Computed values

| Formula | Case | Method | Remark | Result |
|---|---|---|---|---|
| gaseous TaO(NH2)2 | name: diamidooxotantalum | G0W0@ωB97X-D3(BJ)//ωB97X-D3(BJ) | not checked against measurements | ionisation energy of occupied level 7, counted from the highest, degenerate levels grouped 13.7 eV; ionisation energy of occupied level 8, counted from the highest, degenerate levels grouped 14.6 eV; ionisation energy of occupied level 9, counted from the highest, degenerate levels grouped 16.8 eV; ionisation energy of occupied level 10, counted from the highest, degenerate levels grouped 26.3 eV; ionisation energy of occupied level 11, counted from the highest, degenerate levels grouped 26.4 eV; ionisation energy of occupied level 12, counted from the highest, degenerate levels grouped 26.8 eV |
| amorphous mixed oxide of indium, gallium and zinc in the atomic proportions 1:3:2 | O atom (bonded to 2 Ga and 1 Zn; 2.94 Å from the defect) at an O vacancy (charge +2; the missing O was bonded to 1 In and 2 Ga; nearest metals Ga at 2.4 Å, In at 2.5 Å, Ga at 2.5 Å, Zn at 2.9 Å and Zn at 3.3 Å) | HSE06 on r2SCAN geometries | such values missed their lab check; a learned potential made the glass | ¹⁷O quadrupole coupling C_Q (eQV_zz/h) 6.73 MHz |